Calculated properties

[r2SCAN+rVV10] P-6m2 MoC(10-11) on Fm-3m TiN(100): ideal work of separation = 2.44 J m⁻², shortest interfacial contact distance = 2.17 Å, ΔΦ (MoC relative to TiN) = 1.15 eV